ordered Cs0.5Na0.5Se [P63/mmc] | r2SCAN+rVV10 | calculated density 3.71 g/cm^3 | decomposition energy ΔEd (compound minus competing phases) 79 meV/atom | energy of cohesion 2.85 eV/atom
Ga2MgPt [Cmcm] | DFT (r2SCAN) | calculated density 8.75 g/cm^3 | decomposition energy ΔEd (compound minus competing phases) -30 meV/atom | energy of cohesion 3.91 eV/atom | DOS at the Fermi level 0.32 per eV per atom
AlGe3O14ThY3 [R-3m] | DFT (r2SCAN) | calculated density 6.44 g/cm^3 | decomposition energy ΔEd (compound minus competing phases) 81 meV/atom | energy of cohesion 6.35 eV/atom
pyrochlore Ge2Ho2O7 | DFT (r2SCAN) | calculated density 8.09 g/cm^3
ordered Rb0.5Li0.5O [P21/m] | DFT (r2SCAN) | calculated density 3.43 g/cm^3 | decomposition energy ΔEd (compound minus competing phases) 49 meV/atom | energy of cohesion 3.33 eV/atom
Bi4La2O9 [P1] | DFT (r2SCAN) | calculated density 7.58 g/cm^3 | decomposition energy ΔEd (compound minus competing phases) 42 meV/atom | energy of cohesion 4.94 eV/atom
In2MgRh [Fm-3m] | r2SCAN+rVV10 | calculated density 8.24 g/cm^3 | decomposition energy ΔEd (compound minus competing phases) 147 meV/atom | energy of cohesion 3.49 eV/atom | DOS at the Fermi level 0.33 per eV per atom
As2Mg3 [I-42d] | r2SCAN+rVV10 | calculated density 3.13 g/cm^3 | energy of cohesion 3.06 eV/atom; vs measured: As2Mg3 (phase not stated): density 3.148 g/cm³ (298 K, cubic)
Al5N5O11Re4Zn3 [R3m] | DFT (r2SCAN) | calculated density 7.72 g/cm^3 | decomposition energy ΔEd (compound minus competing phases) 64 meV/atom | energy of cohesion 5.72 eV/atom
As3Ir2Te [P21] | DFT (r2SCAN) | calculated density 10.84 g/cm^3 | decomposition energy ΔEd (compound minus competing phases) 113 meV/atom | energy of cohesion 4.60 eV/atom | DOS at the Fermi level 0.45 per eV per atom
In3S2Sb [Pmn21] | r2SCAN+rVV10 | calculated density 5.98 g/cm^3 | decomposition energy ΔEd (compound minus competing phases) 101 meV/atom | energy of cohesion 3.25 eV/atom | DOS at the Fermi level 0.31 per eV per atom
Er5Ge3Os [P63/mcm] | DFT (r2SCAN) | calculated density 10.03 g/cm^3 | decomposition energy ΔEd (compound minus competing phases) 184 meV/atom | DOS at the Fermi level 0.49 per eV per atom
CaSc3O5 [Cmcm] | DFT (r2SCAN) | calculated density 4.00 g/cm^3 | decomposition energy ΔEd (compound minus competing phases) 18 meV/atom | energy of cohesion 6.72 eV/atom | DOS at the Fermi level 0.22 per eV per atom
O2Ti [C2/m] | DFT (r2SCAN) | calculated density 3.48 g/cm^3 | decomposition energy ΔEd (compound minus competing phases) 58 meV/atom | energy of cohesion 6.72 eV/atom; vs measured: O2Ti (phase not stated): cohesive energy 458 kcal/mol (experimental atomization energy); O2Ti (rutile, P42/mnm): density 4.25 g/cm³ (synthetic)
Ag2BaSiTe4 [I222] | r2SCAN+rVV10 | calculated density 5.88 g/cm^3 | decomposition energy ΔEd (compound minus competing phases) 16 meV/atom | energy of cohesion 3.54 eV/atom
AgO10S3 [C2/c] | DFT (r2SCAN) | calculated density 3.01 g/cm^3 | decomposition energy ΔEd (compound minus competing phases) 7 meV/atom | energy of cohesion 3.95 eV/atom
Ba3W2O9 [R-3c] | DFT (r2SCAN) | calculated density 7.35 g/cm^3 | decomposition energy ΔEd (compound minus competing phases) -2 meV/atom | energy of cohesion 6.30 eV/atom
BeCa7F48Mg16 [Pm] | r2SCAN0 | calculated density 2.87 g/cm^3 | decomposition energy ΔEd (compound minus competing phases) 67 meV/atom
C3ReW2 [P-62m] | DFT (r2SCAN) | calculated density 15.93 g/cm^3 | decomposition energy ΔEd (compound minus competing phases) 47 meV/atom | energy of cohesion 7.81 eV/atom | DOS at the Fermi level 0.24 per eV per atom
BPH [Cm] | DFT (r2SCAN) | calculated density 2.09 g/cm^3 | decomposition energy ΔEd (compound minus competing phases) 49 meV/atom | energy of cohesion 4.26 eV/atom
Li2Ba3CaSi2N6 [Cc] | DFT (r2SCAN) | calculated density 4.46 g/cm^3 | energy of cohesion 4.61 eV/atom
PdSnTh [F-43m] | DFT (r2SCAN) | calculated density 9.75 g/cm^3 | decomposition energy ΔEd (compound minus competing phases) -116 meV/atom | energy of cohesion 5.39 eV/atom
S32Ta3V14 [P3m1] | DFT (r2SCAN) | calculated density 4.15 g/cm^3 | decomposition energy ΔEd (compound minus competing phases) 17 meV/atom | energy of cohesion 4.86 eV/atom | DOS at the Fermi level 0.25 per eV per atom
Bi4CaO13Si3 [P63] | DFT (r2SCAN) | calculated density 6.82 g/cm^3 | decomposition energy ΔEd (compound minus competing phases) 9 meV/atom | energy of cohesion 5.25 eV/atom
ordered CuNbSe1.5S0.5 [P21/c] | r2SCAN+rVV10 | calculated density 6.73 g/cm^3 | decomposition energy ΔEd (compound minus competing phases) 40 meV/atom | energy of cohesion 4.90 eV/atom
CoMn3MoN5 [P63mc] | DFT (r2SCAN) | calculated density 7.01 g/cm^3 | decomposition energy ΔEd (compound minus competing phases) 54 meV/atom | energy of cohesion 4.84 eV/atom | DOS at the Fermi level 0.10 per eV per atom
Fe2PdPt [P4/mmm] | DFT (r2SCAN) | calculated density 12.43 g/cm^3 | decomposition energy ΔEd (compound minus competing phases) 2 meV/atom | energy of cohesion 5.01 eV/atom | DOS at the Fermi level 0.61 per eV per atom
B10In2SbSc7 [P3m1] | DFT (r2SCAN) | calculated density 4.82 g/cm^3 | decomposition energy ΔEd (compound minus competing phases) 106 meV/atom | energy of cohesion 5.63 eV/atom | DOS at the Fermi level 0.43 per eV per atom
Ga3Ge4Ru4 [P-4c2] | DFT (r2SCAN) | calculated density 9.20 g/cm^3 | decomposition energy ΔEd (compound minus competing phases) 67 meV/atom | energy of cohesion 4.76 eV/atom | DOS at the Fermi level 0.53 per eV per atom
Cs2La6Te9 [P63/mcm] | r2SCAN+rVV10 | calculated density 5.26 g/cm^3 | decomposition energy ΔEd (compound minus competing phases) 42 meV/atom | energy of cohesion 4.68 eV/atom | DOS at the Fermi level 0.36 per eV per atom
Ag7BeCdIn23As16Se16 [P-42m] | HSEsol | calculated density 5.71 g/cm^3 | decomposition energy ΔEd (compound minus competing phases) 21 meV/atom
In2Se3 [C2/m], NSP calculation | r2SCAN+rVV10 | calculated density 5.72 g/cm^3 | energy of cohesion 3.31 eV/atom | DOS at the Fermi level 0.171 per eV per atom; vs measured: In2Se3 (orthorhombic): density 5.67 g/cm³; In2Se3 (phase not stated): cohesive energy 3.05 eV per atom (heats of formation)